Simulation summary

According to DFT-LDA, CuRuBr6 (C2/m) has a net magnetization of 0.1 Bohr magnetons per atom. According to r²SCAN+rVV10, Ge substituting for Si (Ge_Si) (site 4 of 4) in ZrTiPd₂Si₄ (Pm, monoclinic) (doped with 25% germanium) has a DOS near E_F (about ±0.4 eV) of 0.414 states/eV per atom. According to GGA-PBEsol, MoGeO₄ (110) (I4₁md, tetragonal) (4.5 Å slab) has a maximum site-projected spin moment of 0.000 μ_B. At the DFT-LDA level, SrNi₄O₈ (R-3m, rhombohedral) (remark: doubtful: it includes the strain energy of another functional's geometry) shows a heat of formation of -1.5 eV atom⁻¹. At the HSE03 level, HfSn2SiO8 (Immm) shows a calculated bandgap of 3.8 eV. According to SCAN+rVV10, MnSeTe (P3m1, trigonal) has a DOS near E_F (about ±0.2 eV) of 0.371 states/eV per atom, an average electron speed at the Fermi level of 5.178 10⁵ m/s, a degree of spin polarisation around E_F of 70.48 % and a maximum site-projected spin moment of 3.679 μ_B. According to HSE06 hybrid DFT, Bi substituting for Te in Ga4SnSb2Te (I-42m) (1 in 4) has an energy of substitution of 1.2 eV. At the SevenNet-l3i5 (machine-learned potential) level, LaCu₂F₆ (010) (C2/m, monoclinic) (6.1 Å slab) shows a specific surface energy of 0.3 J m⁻². According to GGA-PBEsol, MgHf₂S₄ (001) (C2/m, monoclinic) (11.0 Å slab) has a specific surface energy of 1.7 J m⁻². According to HSE06 hybrid DFT, MnFeAl12 (Amm2) has a DOS near E_F (about ±0.4 eV) of 0.221 states/eV per atom. At the vdW-DF3-opt2 level, the (110) surface of SnGe2 (Imma) (8.0 Å film, hydrogen-capped) shows an electron affinity of 3.7 eV. At the r2SCAN meta-GGA level, a neutral Sr vacancy in Sr2IrZn7 (P-4m2) (30-atom cell, from the pure elements) shows an E_f of 3.2 eV. According to optB88-vdW, Co substituting for Fe (Co_Fe) in iron trigallide (P4₂/mnm, tetragonal) (substitution level 1/8) (remark: doubtful: it includes the strain energy of another functional's geometry) has an energy of substitution of 0.0 eV. According to HSE06 hybrid DFT, Ba₂MgAu₆Al (11-20) (R-3m, rhombohedral) (10.3 Å slab) (remark: doubtful: it includes the strain energy of another functional's geometry) has a specific surface energy of 0.6 J m⁻². At the mBEEF level, CdAl₄Sb₄S (11-20) (R3m, rhombohedral) (4.3 Å slab) (remark: doubtful: it includes the strain energy of another functional's geometry) shows a specific surface energy of 0.5 J m⁻². At the r2SCAN meta-GGA level, a neutral Ti vacancy in Ba2LaTi2O7 (I4/mmm) (24-atom cell) shows a DOS near E_F (about ±0.4 eV) of 0.486 states/eV per atom. According to r²SCAN+SOC, Ga₃NPSb (Cm, monoclinic) has a DOS near E_F (about ±0.2 eV) of 0.091 states/eV per atom. At the BLYP level, Br substituting for S (Br_S) (5-fold site) in Mn₂SnS₄ (Cmmm, orthorhombic) (substitution level 1/16) (remark: doubtful) shows a net spin magnetic moment per cell of 0.000 μ_B and a maximum site-projected spin moment of 4.314 μ_B. At the r2SCAN meta-GGA level, Nb₂CrMn (110) (Fm-3m, cubic) (6.5 Å slab) shows an average nearest-neighbor distance ⟨d_NN⟩ of 2.629 Å, a film thickness (nucleus to nucleus) of 4.635 Å and a shortest interatomic distance of 2.603 Å. According to vdW-DF3-opt1, the (110) surface of Ti3AuAl2 (P4/mmm) (4.0 Å film) has a DOS near E_F (about ±0.2 eV) of 1.869 states/eV per atom. According to DFT-LDA, Lu substituting for U in UAu2Al2 (Cmme) (1 in 6) (remark: not the ground state; doubtful: it includes the strain energy of another functional's geometry) has an energy of substitution of -2.1 eV. At the Stillinger-Weber (force field) level, ZnCd₃Hg₂S₄Se₂ (P1, triclinic) shows a polycrystalline shear wave velocity of 2.288 km s⁻¹ and a Debye temperature from elastic wave velocities of 259.8 K. At the GGA-PBEsol level, MgCoPd₆ (P4/mmm, tetragonal) shows a DOS near E_F (about ±0.4 eV) of 1.107 states/eV per atom, a degree of spin polarisation around E_F of -33.80 % and a maximum site-projected spin moment of 2.071 μ_B. At the DFT-LDA level, Ti₆CrGa₅ (001) (Immm, orthorhombic) (12.0 Å slab) (remark: doubtful: it includes the strain energy of another functional's geometry) shows a specific surface energy of 1.9 J m⁻².